Computed values

formula; symmetry; system; functional; result; lab value
CaCoPH; P4/nmm, no. 129; -; DFT (r2SCAN); "theoretical density 3.91 g/cm3; energy relative to competing phases -20 meV atom⁻¹; cohesive energy (E_coh) 3.96 eV per atom; DOS(EF) 0.25 per eV per atom"; -
Hf₈B₂As₂Te₅; R3̄m, no. 166; -; r2SCAN+rVV10; "theoretical density 10.23 g/cm3; cohesive energy (E_coh) 5.89 eV per atom; DOS(EF) 0.424 per eV per atom"; -
FeAsO₄; Cc, no. 9; -; r2SCAN+U; "theoretical density 2.98 g/cm3; energy relative to competing phases 47 meV atom⁻¹"; FeAsO4 (monoclinic, P21/c): density 4.32 g/cm³ (single crystal, specific gravity)
YScCu₂In; P4₂/mnm, no. 136; -; DFT (r2SCAN); "theoretical density 6.41 g/cm3; energy relative to competing phases 19 meV atom⁻¹; cohesive energy (E_coh) 4.07 eV per atom; DOS(EF) 0.85 per eV per atom"; -
Li₅SrBeN₃; C2/m, no. 12; -; DFT (r2SCAN); "theoretical density 2.68 g/cm3; energy relative to competing phases 102 meV atom⁻¹; cohesive energy (E_coh) 3.36 eV per atom"; -
Zr5Tl3; I4/mcm; no spin; DFT (r2SCAN); "theoretical density 9.69 g/cm3; cohesive energy (E_coh) 4.51 eV per atom; DOS(EF) 1.14 per eV per atom"; -
Ag2MnO3; C2/m; -; DFT (PBE); "theoretical density 6.86 g/cm3; cohesive energy (E_coh) 3.90 eV per atom"; -
Rb₂Ba(O₂)₂; Ibam, no. 72; -; DFT (r2SCAN); "theoretical density 4.44 g/cm3; energy relative to competing phases 18 meV atom⁻¹; cohesive energy (E_coh) 3.65 eV per atom"; -
LaPt₃B; P4mm, no. 99; -; DFT (r2SCAN); "theoretical density 14.55 g/cm3; energy relative to competing phases -46 meV atom⁻¹; cohesive energy (E_coh) 6.41 eV per atom; DOS(EF) 0.11 per eV per atom"; -
Li₅Fe₃Si₂O₁₀; P1, no. 1; -; r2SCAN+U; "theoretical density 4.02 g/cm3; energy relative to competing phases 117 meV atom⁻¹"; -
PdBi2; Cmce; -; DFT (r2SCAN); "theoretical density 11.26 g/cm3; energy relative to competing phases 103 meV atom⁻¹; cohesive energy (E_coh) 3.00 eV per atom; DOS(EF) 0.49 per eV per atom"; PdBi2 (froodite, C2/m): density 11.5 g/cm³ (synthetic, measured)
NaSbSe₂; P6₃/mmc, no. 194; -; r2SCAN+rVV10; "theoretical density 4.87 g/cm3; energy relative to competing phases 47 meV atom⁻¹; cohesive energy (E_coh) 3.04 eV per atom"; NaSbSe2 (β, NaCl type, high-temperature modification, Fm-3m): density 4.73 g/cm³ (X-ray density)
Li2MgSnSe4; I-42m; -; r2SCAN+rVV10; "theoretical density 3.90 g/cm3; energy relative to competing phases 5 meV atom⁻¹; cohesive energy (E_coh) 3.50 eV per atom"; Li2MgSnSe4 (orthorhombic): density 3.867 g/cm³ (calculated from X-ray cell)
GdMg3Hg4; Im-3m; -; DFT (r2SCAN); "theoretical density 9.59 g/cm3; energy relative to competing phases 64 meV atom⁻¹; cohesive energy (E_coh) 1.67 eV per atom; DOS(EF) 0.42 per eV per atom"; -
CsMnSb; P6₃/mmc, no. 194; -; r2SCAN+rVV10; "theoretical density 4.51 g/cm3; energy relative to competing phases 188 meV atom⁻¹; cohesive energy (E_coh) 2.70 eV per atom"; -
PbPtF₆; R3̄m, no. 166; -; DFT (r2SCAN); "theoretical density 7.87 g/cm3; cohesive energy (E_coh) 3.71 eV per atom"; density 7.98 g/cm³ (BaGeF6 type, powder)
ZrTaC₂; P6₃/mmc, no. 194; -; DFT (r2SCAN); "theoretical density 10.26 g/cm3; cohesive energy (E_coh) 8.02 eV per atom; DOS(EF) 0.56 per eV per atom"; -
KPd₃O₆; Cmcm, no. 63; -; DFT (PBEsol); "theoretical density 4.86 g/cm3; DOS(EF) 0.80 per eV per atom"; -
KFeO2; Fd-3m; -; r2SCAN+U; "theoretical density 2.79 g/cm3; energy relative to competing phases 159 meV atom⁻¹"; -
CoFeF6; P21/c; -; r2SCAN+U; "theoretical density 3.83 g/cm3; energy relative to competing phases 1 meV atom⁻¹"; -
cotunnite-type ZrO2; Pnma; -; r2SCAN+rVV10; "theoretical density 6.80 g/cm3; energy relative to competing phases 64 meV atom⁻¹; cohesive energy (E_coh) 7.63 eV per atom"; "ZrO2 (P21/c): cohesive energy 7.59 eV per atom (atomization enthalpy at 298 K, from measured heats, thermochemical cycle); ZrO2 (phase not stated): density 5.827 g/cm³"
MgCu₃Au₆; P4/mmm, no. 123; -; DFT (r2SCAN); "theoretical density 14.87 g/cm3; energy relative to competing phases 5 meV atom⁻¹; cohesive energy (E_coh) 3.58 eV per atom; DOS(EF) 0.29 per eV per atom"; -
Bi₂Nb₃Te₅; I4̄3m, no. 217; -; r2SCAN+rVV10; "theoretical density 8.98 g/cm3; energy relative to competing phases 23 meV atom⁻¹; cohesive energy (E_coh) 4.21 eV per atom"; -
TiMnCoSi; F4̄3m, no. 216; -; DFT (r2SCAN); "theoretical density 6.89 g/cm3; cohesive energy (E_coh) 4.87 eV per atom"; -